RPBE run on SnSi3 (R3m), on the lattice of GeSi3 finished: calculated E_g = 0.00 eV
GW (G₀W₀@PBE) run on B4 MgO, +2.25% biaxial strain in the (0001) plane, other dimensions held finished: calculated E_g = 5.17 eV [lab value: unstrained MgO (rocksalt, Fm-3m): band gap = 7.5 eV (direct)]
r²SCAN run on K2NiCl4 (P4/mmm) (remark: doubtful) finished: directionally averaged hole effective mass (harmonic mean) = 5.416 m0
PET-OMAD-S+D3(BJ) (machine-learned potential) run on ordered WS0.75Se1.25 (P3m1, no. 156), P3m1 order with 25% unlike pairs finished: volume per atom = 17.9 Å³ per atom
GGA-PBEsol run on Br4Cs6O (R-3c, no. 167), -1.5% biaxial strain in the (10-10) plane finished: effective mass of electrons = 0.35 m0
PBE+D3(BJ) run on MoSSe (P-6m2, no. 187), -0.75% biaxial strain in the (0001) plane finished: volume per atom = 18.2 Å³ per atom
GGA-PBE run on Fe6Ge3LuSi3 (P-6m2, no. 187), spins ferromagnetic finished: calculated E_g = 0.00 eV
GFN1-xTB (tight binding) run on SnSi9 (Imm2) finished: calculated direct band gap = 0.390 eV
HSE06@PBE run on PAsO4 (Pnma), -3% biaxial strain in the (100) plane finished: calculated direct band gap = 6.564 eV
GGA-PBE run on Be2Cd2Se3Te (Pmm2, no. 25) finished: Debye temperature Θ_D from the average sound velocity = 251.6 K
GFN1-xTB (tight binding) run on Sn (P63/mmc) finished: lowest optical phonon frequency at Γ (imaginary shown as negative) = 24.47 1/cm
LDA run on InSb3Se2Te4, two-dimensional structure, +0.75% uniaxial strain in its plane, at right angles to a shortest lattice vector (remark: doubtful) finished: ionization energy = 5.23 eV
GGA-PBEsol run on cadmium mercury zinc telluride Cd2Hg2ZnTe5 (R3m, no. 160) (remark: doubtful: so small a gap may close between the k-points) finished: calculated E_g = 0.03 eV
GGA-PBE run on ordered Si0.5Ge0.5 (P2_1, no. 4) finished: calculated E_g = 0.50 eV [lab value: Si0.5Ge0.5 (alloy, amorphous): optical gap = 1.43 eV (film, hydrogenated a-Si,Ge:H, about 50 at.% Ge, magnetron sputtered, Tauc plot)]
GGA-PBE run on GeSiW (I4mm, no. 107) finished: electronic DOS in a window of about ±0.2 eV centered on the Fermi energy = 0.159 states/eV per atom, mean Fermi velocity ⟨v_F⟩ = 4.945 10⁵ m/s
GGA-PBEsol run on Al6As2InSb5 (Imm2, no. 44) finished: mass per unit volume = 4.366 g/cm³, mean nearest-neighbour (NN) spacing = 2.608 angstrom, unit cell dimension a = 4.300 angstrom, cell length b = 4.312 angstrom, unit-cell parameter c = 42.47 angstrom, average distance from the Sb site to its 4 nearest neighbors = 2.668 angstrom